CrIr$_7$ (space group Fm-3m, No. 225), +3% biaxial strain in (111), no Poisson relaxation by LDA → calculated band gap 0.0 eV
Fe$_2$Pt (space group P-3m1, No. 164), under 20 GPa by HSE → calculated band gap 0.0 eV
gallium arsenate (space group P2$_1$/c, No. 14), fixed ScAsO$_4$ cell by rSCAN → calculated band gap 0.6 eV
C$_5$H$_5$Br$_5$ (space group P2$_1$/c, No. 14), under 8 GPa by PBEsol0 → calculated band gap 5.2 eV
MgBe3Ge4P8 (space group C2) by HSE12 → calculated band gap 2.0 eV
RbGaBr$_6$ (space group P1, No. 1) by HSEsol → calculated band gap 3.4 eV
BaMgZn2 (space group R3m), +2% uniaxial strain along [0001], other dimensions held by r²SCAN → calculated band gap 0.0 eV
Ba4AsTe2I (space group I4/mmm), on the lattice of Ba4SbTe2I by M06-SX → calculated band gap 1.5 eV
Li$_2$Ba$_7$Cd$_2$P$_{12}$O$_{40}$ (space group P-1, No. 2) by r2SCAN+rVV10 → calculated band gap 4.9 eV
C$_{10}$H$_{10}$Br$_4$ (space group P2$_1$/c, No. 14), under 6 GPa by HSE06+D3(BJ) → calculated band gap 3.5 eV
ZrPd$_2$Cu (space group I4/mmm, No. 139), -4.5% biaxial strain in (110), no Poisson relaxation by r²SCAN → calculated band gap 0.0 eV
Co$_8$RhIr (space group P3m1, No. 156) by GGA-PBEsol → calculated band gap 0.0 eV
Y2CoWO6 (space group No. 148), spins ferromagnetic by r²SCAN → calculated band gap 0.6 eV
Sr$_{12}$Si$_3$GeO$_4$ (space group Pm, No. 6), uniaxially strained by -3% along [001] by HSE → calculated band gap 0.7 eV
urea phase IV (CH$_4$N$_2$O), under 2 GPa by rVV10 (remark: doubtful) → calculated band gap 5.2 eV
Al2Ni (space group I41/amd) by PBEsol+DMFT → calculated band gap 0.0 eV
Pd3GeSe5 (space group R3) by PBEsol+DMFT → calculated band gap 0.0 eV
Li4Pb2S5O (space group Cm) by MN15-L → calculated band gap 0.9 eV
LaAlO (space group P4/nmm, No. 129) by LDA → calculated band gap 0.0 eV
RbKMgSnTe$_4$ (space group I222, No. 23) by LDA → calculated band gap 0.8 eV
RbUO3Cl (space group P21/m), +2% uniaxial strain along [100] by SG4 → calculated band gap 1.9 eV
Y$_2$MnZrS$_6$ (space group R3, No. 146), biaxially strained by -1.6% in the (10-10) plane by HSE → calculated band gap 2.5 eV
Cr2TaMoC4 (space group Pmm2) by LDA → calculated band gap 0.0 eV
AuGe4BiSb4 (space group P2), at 3 GPa by HSE03 → calculated band gap 0.0 eV
Hf4ZnGaN2 (space group P-6m2), +3% uniaxial strain along [11-20] by r²SCAN → calculated band gap 0.0 eV
Ru$_3$GaC (space group Pm-3m, No. 221), fixed Co$_3$GaC cell by HSE → calculated band gap 0.0 eV
NbSn$_3$S$_5$Se$_3$ (space group Cm, No. 8), under 2 GPa by HSE → calculated band gap 0.0 eV
BaCuSeF (space group P4/nmm), on the lattice of SrCuSeF by DD-r2SCANH → calculated band gap 2.8 eV [experiment: BaCuSeF (P4/nmm): band gap = 3.0 eV (298 K, bulk sample, undoped)]
Sr$_2$Pd$_2$GeSi (space group P4mm, No. 99) by vdW-DF2 → calculated band gap 0.0 eV
C$_{28}$H$_{16}$N$_2$ (space group C2/c, No. 15) by DD-r2SCANH (remark: doubtful: the k-mesh, or the interpolation on it, may be too coarse) → calculated band gap 2.7 eV
CuAl2-type AgIn$_2$ by GGA-PBEsol → calculated band gap 0.0 eV [experiment: band gap = 0 eV (C16, a metal, no gap)]
CdIn$_2$SiO$_6$ (space group R3, No. 146), uniaxially strained by +4.5% along [0001] by GW (G0W0 from r2SCAN) → calculated band gap 2.6 eV